Simulation summary

wurtzite GaN in P6_3mc, no. 186, Fe interstitial (Fe_i), charge +3, spin 5/2, about C3v symmetry, nucleus: Ga with 4 N at 1.84 to 2.15 Å and 1 Fe at 2.43 Å, 2.43 Å from the atom with the most spin, mean of 3 alike by hybrid DFT (HSE06) (remark: the isotropic part lacks core polarization) -> ⁶⁹Ga isotropic hyperfine coupling -20.3 MHz, b(⁶⁹Ga) (axial hf term, A∥ = a + 2b) -0.46 MHz